First-principles data

[LAK on r2SCAN geometries] InGaZnO4 (amorphous, quench rate = 3 K/ps), O atom (bonded to 1 In and 3 Ga; 2.39 Å from the defect) at an O vacancy (charge +2; the missing O was bonded to 2 In and 2 Ga; nearest metals Ga at 2.0 Å, Ga at 2.3 Å, In at 2.5 Å, In at 2.5 Å and Ga at 3.0 Å) (remark: such values missed their lab check; a learned potential made the glass): ¹⁷O quadrupolar coupling constant C_Q = 2.98 MHz